Q: What does CCSD(T)//ωB97X-D3(BJ) give for the gas-phase dissociation SnCl(NH2) → Sn(NH2) + Cl (remark: not checked against measurements)?
A: The D_0 is 4.07 eV.

Task: estimate the r2SCAN+rVV10 result for a 3-atom Rh cluster on TiN(111), with a full layer of O in the places of the next N, and H on one O in three (no reaction with the surface) (remark: this method missed its lab check; rests on an intact structure that is metastable against reacting with the surface; its magnetic state differs between methods; an idealized termination).
Answer: energy of the heaped or upright form less the flat-lying form -0.31 eV

Q: What does ωB97M-V//PBE0-D3(BJ) give for the gas-phase reaction ZnH(nPr) → ZnH2 + propene (remark: not checked against measurements)?
A: The ΔH<sub>rxn</sub> at 298 K is 91.6 kJ/mol, the G(products) − G(reactants) at 298 K and 1 bar is 52 kJ/mol, the G(products) − G(reactants) at 500 K and 1 bar is 24 kJ/mol and the G(products) − G(reactants) at 700 K and 1 bar is -3 kJ/mol.

Task: estimate the DD-PBE0 result for self-trapped holes (peroxide, charge state +2) in amorphous In-Zn-O (In:Zn = 1:3) (in the few-Å vicinity of a VBM O atom, initially threefold coordinated (Zn 1.93 Å, Zn 2.03 Å, In 2.09 Å)) (remark: a learned potential made the glass; not checked against measurements, and a related check on crystals missed; a single hole may be bound too weakly; one site in one model).
Answer: effective correlation energy U_eff -0.54 eV

Task: estimate the a mean-field microkinetic model on r2SCAN+rVV10//rev-vdW-DF2 (worse than guessing on published processes) result for thermal ALD of Rh on Rh(111) from Rh(acac)(CO)2, then O2 (doses: 10 Pa for 2 s then 100 Pa for 10 s, with 5 s purges, acac: acetylacetonate) (remark: this model missed its lab check; depends on steps whose barriers are unknown; the model has no sink for the precursor's carbon, so any that stays limits growth; the slab's lower magnetic state isn't used; no growth of Rh, with solid C favoured; that may be false, as this functional puts deposition too far uphill).
Answer: net Rh growth per cycle at 100 °C 0.12 atoms/nm²

Q: What does rev-vdW-DF2 give for TiBr<sub>4</sub> on clean Co(0001) (1.19 intact molecules per nm²) (remark: the same calculation in r2SCAN+rVV10 missed its lab check)?
A: The ΔE<sub>ads</sub> (negative means binding) is -3.06 eV.

Q: What does PBEsol ΔSCF on r2SCAN+rVV10 geometries give for a C atom (bonded to F and 2 C, and to Ru of the surface; one of 2 alike) of intact adsorbed hexafluorobutadiene on clean RuAl(110) surface (adsorbed at a surface density of 1.00 × 10¹⁴ per cm²) (remark: its lab check passed, but had no case like this; at best metastable, as a reacted form is lower)?
A: The C 1s core-electron binding energy (CEBE) from E<sub>F</sub> on a scale anchored to one measured line is 286.12 eV.

Task: estimate the rev-vdW-DF2 result for Ru lattice-matched in-plane to an Ir(110) substrate (remark: the same calculation in r2SCAN+rVV10 missed its lab check on wetting).
Answer: film growth energy per atom for ML 1 with unstrained bulk metal as the reference (negative sign = wetting) 0.04 eV, differential formation energy per atom of monolayer 2 (reference: unstrained bulk metal) 0.10 eV, differential formation energy per atom of monolayer 3 (reference: unstrained bulk metal) 0.04 eV, change in surface free energy from the first ML at 0 K, with the metal chemical potential set to the bulk metal 0.07 J m-2, adsorption energy per atom of the first monolayer, free-atom reference (positive = exothermic) 7.12 eV and energy of the substrate-capped first monolayer relative to the uncapped overlayer, per film atom -0.09 eV

Q: What does transition-state theory on rev-vdW-DF2//r2SCAN+rVV10 give for the reaction Mo(CO)6 → Mo(CO)5* + CO at a full inhibitor layer of butanoic acid (bound by nPrCOOH + OH* → C4H7O2* + H2O; 4.5 per nm²), less one molecule per cell, on non-crystalline Al<sub>2</sub>O<sub>3</sub> with 7.2 surface OH groups per square nanometer (1.11 nm² supercell, gas pressure 10 Pa) (remark: not checked against measurements; an unconfirmed saddle; one patch of a glass that a learned potential made; the reference layer relaxed to a lower form; the slab has a lower form; with estimated vibrations)?
A: The log k (base 10, k in s⁻¹) for the surface reaction from the adsorbed state at 250 °C is -8.9.

Q: What does r2SCAN+rVV10 give for the reaction HfI4 → HfI3* + I* at a full inhibitor layer of butylphosphonic acid (bound by BuPO3H2 → PC4H10O3* + ½ H2; 5.4 per nm²) on bare tungsten(110) (1.48 nm² surface unit cell) (remark: not checked against measurements; from a constrained structure, not a true saddle)?
A: The apparent activation energy relative to the separated reactants is 7.39 eV, the E<sub>TS</sub> − E<sub>IS</sub>, with the adsorbed state as initial state (IS) is 8.01 eV and the inhibitor-induced shift in transition-state energy (inhibited minus uninhibited surface, each at its best site) is 12.59 eV.

Q: What does r2SCAN-D4//ωB97X-D3(BJ) give for the gas-phase dissociative electron attachment e⁻ + HtBu-amd → CH3C(NH)NC(CH3)3⁻ + tBu (parent molecule: N,N'-di-tert-butylacetamidine) (remark: not checked against measurements)?
A: The thermochemical threshold at 0 K is 0.91 eV.

Q: What does r2SCAN+rVV10 give for wurtzite AlN co-doped with Ca (12.5% of cation sites) and Ge (12.5% of cation sites) (σ = 0, single SQS configuration, Al<sub>36</sub>Ca<sub>6</sub>Ge<sub>6</sub>N<sub>48</sub>) (remark: the same calculation in HSE06 missed its lab check)?
A: The theoretical E<sub>gap</sub> (counting any defect levels) is 2.21 eV.

Task: estimate the r²SCAN result for a Zn atom (bonded to 4 O; 2.48 Å from the defect) at interstitial H (charge +1; as a hydroxyl; nearest metals Ga at 2.4 Å, Zn at 2.5 Å, In at 2.7 Å, Ga at 2.8 Å and In at 3.1 Å) in amorphous InGaZnO4 (remark: such values missed their lab check; a learned potential made the glass).
Answer: C_Q (e²qQ/h) of ⁶⁷Zn 18.8 MHz and η<sub>Q</sub> 0.45

Task: estimate the r2SCAN+rVV10 result for a free-standing (112)-oriented anatase TiO<sub>2</sub> film (I41/amd, 6 cation layers thick) (bare surfaces) (remark: not checked against measurements).
Answer: γ<sub>surf</sub> (mean of both faces) 1.18 J m-2 and magnitude of the vacuum-level step across the film 0.01 eV

Q: What does RPBE//r2SCAN+rVV10 give for dichlorobis(cyclopentadienyl)hafnium adsorbed on bare molybdenum(110) (1.12 nm² surface unit cell) (remark: not checked against measurements)?
A: The molecular adsorption energy (negative if bound) is 0.17 eV.

Task: estimate the ωB97M-V//ωB97X-D3(BJ) result for the removal of one chlorine atom from an isolated NCl<sub>3</sub> molecule to leave NCl<sub>2</sub> (remark: not checked against measurements).
Answer: D_0 1.48 eV

Task: estimate the B2GP-PLYP-D3(BJ)//ωB97X-D3(BJ) result for the gas-phase dissociative ionization e⁻ + α-terpinene → C7H9 (SMILES CC1=CC=[C]CC1) + iPr⁺ + 2 e⁻ (parent molecule: 1-isopropyl-4-methyl-1,3-cyclohexadiene) (remark: this method's mean absolute error is over its lab check's limit).
Answer: thermochemical threshold at 0 K 11.58 eV

Q: What does transition-state theory on optB88-vdW//r2SCAN+rVV10 give for the reaction O-[C5H15N2Si]* + Ru(EtCp)2 → O-Ru(EtCp)* + [C5H15N2Si]EtCp (Ru(EtCp)2 = bis(ethylcyclopentadienyl)ruthenium) at a full inhibitor layer of tris(dimethylamino)(methyl)silane (bound by SiMe(NMe2)3 + H* → SiC5H15N2* + C2H7N; 0.7 per nm²) on methylated amorphous SiO2 (a model of SiOCH), with 2.8 Si-CH3 and 1.4 OH per nm² (1.45 nm² cell, gas at 10 Pa) (remark: not checked against measurements; from a constrained structure, not a true saddle; one patch of a glass that a learned potential made; the slab may have a lower form; with estimated vibrations)?
A: The log k (base 10, k in s⁻¹) for the surface reaction from the adsorbed state at 250 °C is -26.3.

Q: What does r2SCAN+rVV10 on rescaled r2SCAN geometries give for Ar migration by the interstitial mechanism in NiAl (space group Pm-3m) (remark: not checked against measurements; the small cell strains the interstitial, raising its energy; the small cell strains the saddle, raising its energy)?
A: The E<sub>m</sub> (3D diffusion, without ZPE) is 0.18 eV and the migration energy E<sub>m</sub> for three-dimensional diffusion including r2SCAN ZPE is 0.16 eV.

Task: estimate the r²SCAN result for a P-on-Si substitution paired with a C-on-Si substitution in β-silicon nitride (lowest-energy structure taken separately for each charge) (remark: the supercell may bias an open shell's anisotropy; not checked against measurements).
Answer: lowest eigenvalue of the elastic dipole tensor in charge state 0 (positive for lattice expansion) -18.7 eV, intermediate eigenvalue of the elastic dipole tensor in charge state 0 (positive for lattice expansion) -15.3 eV and highest principal component of the elastic dipole tensor, P<sub>max</sub> (charge state 0, positive for expansion of the host) 0.9 eV

Q: What does r²SCAN give for a F-on-As substitution in zinc-blende indium(III) arsenide (net charge +2, off-centre F in the optimised geometry) (remark: the host's gap nearly or wholly closes in this functional; rough, as a distortion around the defect is nearly unstable)?
A: The minimum principal value of the onsite force-constant tensor Φ<sub>ii</sub> of the fluorine atom is 1.2 eV/Å², the on-site force constant of F along the intermediate principal axis is 2.4 eV/Å² and the F self-force constant along the stiffest principal axis is 6.0 eV/Å².

Task: estimate the PBEsol ΔSCF on r2SCAN+rVV10 geometries result for a C atom (bonded to H, O and 2 C) of intact adsorbed iPrOH on bare monoclinic HfO2(-111) (coverage 0.76 per nm²) (remark: its lab check passed, but had no case like this).
Answer: C 1s core-electron binding energy (CEBE) from the adsorbate-free substrate's vacuum level on a scale anchored to one measured line 291.90 eV

Task: estimate the GGA-PBEsol result for wurtzite-structure GaN with 16.7% of its cation sites occupied by Gd ((0001) film, biaxial strain ε = +2%, one quasi-random cation arrangement in a Ga<sub>40</sub>Gd<sub>8</sub>N<sub>48</sub> cell) (remark: the same calculation in HSE06 missed its lab check; 4f levels left out).
Answer: theoretical E<sub>gap</sub> (counting any defect levels) 1.57 eV

Q: What does r2SCAN + transition-state theory give for oxygen vacancy in amorphous In–Zn–O (In:Zn = 5:1) (structure 3, 174 atoms per cell) (remark: a learned potential made the glass; not checked against measurements; corrected for the glass's own relaxation)?
A: The defect diffusivity at 100 °C in charge state +2, as log10(D in cm²/s) is -15.8, the defect diffusivity at 200 °C in charge state +2, as log10(D in cm²/s) is -12.6, the defect diffusivity at 300 °C in charge state +2, as log10(D in cm²/s) is -10.6 and the defect diffusivity at 400 °C in charge state +2, as log10(D in cm²/s) is -9.1.

Task: estimate the B2GP-PLYP-D3(BJ)//ωB97X-D3(BJ) result for gaseous SiMe(OH)3 (name: trihydroxy(methyl)silane) (remark: not checked against measurements).
Answer: VIE 11.25 eV and first adiabatic ionization energy 9.89 eV

Task: estimate the ωB97M-V//ωB97X-D3(BJ) result for the product complex of the gas-phase abstraction TiBr4 + SiH3 → TiBr3 + SiH3Br (doublet) (remark: not checked against measurements).
Answer: enthalpy relative to the separated reactants at 298 K -163.2 kJ/mol

Task: estimate the scalar-relativistic CCSD(T) result for the isolated neutral Be–Ir diatomic system (lowest electronic state found, classical scattering, repulsive part of the potential, vs. center-of-mass energy) (remark: not checked against measurements).
Answer: momentum-transport cross section for collisions at 100 eV 2.35 Å², momentum-transport cross section for collisions at 300 eV 1.34 Å², momentum-transport cross section for collisions at 1000 eV 0.635 Å² and momentum-transport cross section for collisions at 3000 eV 0.282 Å²

Task: estimate the rev-vdW-DF2 result for SiHN(CH<sub>3</sub>)<sub>2</sub> adsorbate on IrSi(011) with Si termination, indexed with axes b < a < c.
Answer: net atoms-in-molecules (AIM) charge of the adsorbate 0.52 e, adsorbate-induced work function change, one adsorbate per 1.57 nm² -0.69 eV and ω<sub>max</sub> of the adsorbate (harmonic) 3018 cm⁻¹

Task: estimate the GGA-PBEsol result for Pca2₁ Hf<sub>0.5</sub>Zr<sub>0.5</sub>O<sub>2</sub> with 3.12% Ga on cation sites and 1.56% F on anion sites (σ = 0, single SQS configuration, Zr<sub>16</sub>Hf<sub>15</sub>GaO<sub>63</sub>F) (remark: not checked against measurements).
Answer: unit-cell edge length a 5.246 Å, unit-cell dimension along the b axis 5.030 Å and c 5.054 Å

Q: What does scalar-relativistic PBE0 give for the isolated neutral Ge–Lu diatomic system (lowest-lying state found, measured from the free-atom dissociation limit) (remark: not checked against measurements)?
A: The interaction energy at a separation of 0.8 Å is 456.3 eV, the interaction energy at a separation of 0.9 Å is 277.3 eV, the interaction energy at a separation of 1 Å is 173.9 eV, the interaction energy at a separation of 1.1 Å is 110.5 eV, the interaction energy at a separation of 1.2 Å is 70.49 eV and the interaction energy at a separation of 1.3 Å is 45.19 eV.

Q: What does ωB97X-D3(BJ) give for the transition state for the gas-phase protolysis reaction SiH<sub>2</sub>Cl<sub>2</sub> + CH<sub>3</sub>OH → SiH<sub>2</sub>ClOCH<sub>3</sub> + HCl (singlet pathway)?
A: The bond-breaking Si···Cl distance is 2.58 Å, the MBO(Si–Cl) for the breaking bond is 0.49, the bond-breaking H···O distance is 1.07 Å, the MBO(H–O) for the breaking bond is 0.64, the length of the developing silicon–oxygen bond is 1.78 Å and the MBO(Si···O) for the bond being formed is 0.78.

Q: What does PBE0-D3(BJ)/SMD//B3LYP-D4 give for In-N bond breaking by OH⁻(aq) in InN modeled as an InCl<sub>2</sub>(H<sub>2</sub>O)-NH<sub>2</sub> cluster (microsolvated by 3 additional H2O, c(etchant) = 1 mol/L, bond hydrolysis) (remark: this method missed its lab check; the change with temperature is unreliable; the metal has fewer neighbors than in many solids, so may react far more easily than its film; the metal may hold too few waters; ωB97M-V's barriers on metals are below measured ones)?
A: The lg(k/s⁻¹) per bond from Eyring theory at 80 °C and c(etchant) = 1 mol/L is 7.0.